ScNi2B2C (I4/mmm), (100) surface, 10.0 Å film; vdW-DF3-opt2; density of electronic states g(E) within roughly 0.2 eV on either side of the Fermi level 0.519 states/eV per atom
EuIrSn2 (Cmcm), (001) surface, 3.7 Å film; PBEsol; density of electronic states g(E) within roughly 0.2 eV on either side of the Fermi level 1.095 states/eV per atom; spin polarization ratio near the Fermi energy 18.07 %; maximum atom-resolved spin moment 6.769 μ_B
Sc3In2Te6 (C2/m), (110) surface, 17.8 Å film; SG4; density of electronic states g(E) within roughly 0.2 eV on either side of the Fermi level 0.253 states/eV per atom
Pd$_2$AsTe (P-6m2, No. 187); MGGAC; density of electronic states g(E) within roughly 0.2 eV on either side of the Fermi level 0.543 states/eV per atom
RhPt$_8$Al$_2$ (C2/m, No. 12), (0 0 1) surface plane, 11.8 Å thick; HSE06; density of electronic states g(E) within roughly 0.2 eV on either side of the Fermi level 0.532 states/eV per atom
Hf3ZrC2N2 (R3m), (11-20) surface, 8.1 Å film; r2SCAN; density of electronic states g(E) within roughly 0.2 eV on either side of the Fermi level 0.294 states/eV per atom
Sc$_4$Pd$_2$AuIn (R-3m, No. 166), (11-20) surface plane, 4.7 Å thick; HSE06; density of electronic states g(E) within roughly 0.2 eV on either side of the Fermi level 0.651 states/eV per atom
Ta2Nb2C3, (11-20) film, about 8 Å thick (on the ordered crystal's own axes), with Ti for the outermost Ta; PBEsol; density of electronic states g(E) within roughly 0.2 eV on either side of the Fermi level 0.626 states/eV per atom
WCo$_2$Ni (I-4m2, No. 119), (1 0 0) surface plane, 7.1 Å thick; LDA; density of electronic states g(E) within roughly 0.2 eV on either side of the Fermi level 1.369 states/eV per atom; spin polarization ratio near the Fermi energy -26.61 %; maximum atom-resolved spin moment 1.443 μ_B
HfGe (Cmcm), (010) surface, 10.0 Å film; HSE06; density of electronic states g(E) within roughly 0.2 eV on either side of the Fermi level 0.452 states/eV per atom
Pd6Zn2B (Fm-3m), (111) surface, 4.6 Å film; BEEF-vdW (remark: doubtful); density of electronic states g(E) within roughly 0.2 eV on either side of the Fermi level 0.430 states/eV per atom
BaAu$_2$BiSb (P4/nmm, No. 129), (1 0 0) surface plane, 4.9 Å thick; LDA; density of electronic states g(E) within roughly 0.2 eV on either side of the Fermi level 0.302 states/eV per atom
NiCu3 (P4/mmm), (110) surface, 7.1 Å film; HSE06; density of electronic states g(E) within roughly 0.2 eV on either side of the Fermi level 0.326 states/eV per atom
Au$_2$Sn (I4/mmm, No. 139); WC; density of electronic states g(E) within roughly 0.2 eV on either side of the Fermi level 0.290 states/eV per atom; mean magnitude of the group velocity on the Fermi surface 10.72 10⁵ m/s
SrRh$_2$Sn$_2$ (I4/mmm, No. 139); rev-vdW-DF2; density of electronic states g(E) within roughly 0.2 eV on either side of the Fermi level 0.420 states/eV per atom
Ir$_4$CoAl$_5$ (P4/mmm, No. 123); LDA; density of electronic states g(E) within roughly 0.2 eV on either side of the Fermi level 0.245 states/eV per atom; maximum atom-resolved spin moment 0.000 μ_B
LaPtGe3 (P2/m), (110) surface, 12.0 Å film; HSE06; density of electronic states g(E) within roughly 0.2 eV on either side of the Fermi level 0.270 states/eV per atom
TiCu3 (Pmmn); TM; density of electronic states g(E) within roughly 0.2 eV on either side of the Fermi level 0.647 states/eV per atom
Ti5AlSn2 (I4/mcm), (100) surface, 10.5 Å film; r2SCAN; density of electronic states g(E) within roughly 0.2 eV on either side of the Fermi level 1.304 states/eV per atom
TaTiSi2 (R-3m), (11-20) surface, 5.4 Å film; BLYP; density of electronic states g(E) within roughly 0.2 eV on either side of the Fermi level 0.933 states/eV per atom
AuCu$_2$InSn$_4$ (P-3m1, No. 164), (11-20) surface plane, 10.8 Å thick; LDA; density of electronic states g(E) within roughly 0.2 eV on either side of the Fermi level 0.429 states/eV per atom
Ta$_4$WSe$_{10}$ (Cm, No. 8), two-dimensional (2D) nanosheet, layer number N = 1; LDA; density of electronic states g(E) within roughly 0.2 eV on either side of the Fermi level 0.506 states/eV per atom
Y6AuAg5 (P2/m), (001) surface, 15.2 Å film; BEEF-vdW; density of electronic states g(E) within roughly 0.2 eV on either side of the Fermi level 0.882 states/eV per atom
Pt$_2$Cu$_3$ (P4$_2$/m, No. 84), (1 1 0) surface plane, 8.2 Å thick; r2SCAN; density of electronic states g(E) within roughly 0.2 eV on either side of the Fermi level 0.573 states/eV per atom
Fe$_3$Ni$_2$ (Pmna, No. 53), (1 0 0) surface plane, 8.0 Å thick; r2SCAN; density of electronic states g(E) within roughly 0.2 eV on either side of the Fermi level 0.873 states/eV per atom; spin polarization ratio near the Fermi energy -68.46 %; maximum atom-resolved spin moment 3.048 μ_B
SnTe5 (P2/m); optB86b-vdW; density of electronic states g(E) within roughly 0.2 eV on either side of the Fermi level 0.454 states/eV per atom
Fe$_3$Ga$_2$, (10-11)-oriented film, thickness of about 8 Å, with substitution of the outermost Fe by Ru; HSE06; density of electronic states g(E) within roughly 0.2 eV on either side of the Fermi level 0.323 states/eV per atom; spin polarization ratio near the Fermi energy -3.05 %; maximum atom-resolved spin moment 2.900 μ_B
MgYAu$_4$Zn$_2$, (11-20)-oriented film, thickness of about 9 Å, with substitution of the outermost Au by Cd; r2SCAN; density of electronic states g(E) within roughly 0.2 eV on either side of the Fermi level 0.365 states/eV per atom
silver(II) sulphate (I-4, No. 82), (1 0 0) surface plane, 11.7 Å thick; HSE06; density of electronic states g(E) within roughly 0.2 eV on either side of the Fermi level 0.419 states/eV per atom
TiTa$_2$NbC$_4$ (P4mm, No. 99); r2SCAN+SOC; density of electronic states g(E) within roughly 0.2 eV on either side of the Fermi level 0.326 states/eV per atom
TeSe (P212121), (001) surface, 11.0 Å film; TASK (remark: doubtful); density of electronic states g(E) within roughly 0.2 eV on either side of the Fermi level 0.233 states/eV per atom
Y$_5$CuIn$_4$ (P4/mmm, No. 123), (1 1 0) surface plane, 9.9 Å thick; HSE06; density of electronic states g(E) within roughly 0.2 eV on either side of the Fermi level 0.566 states/eV per atom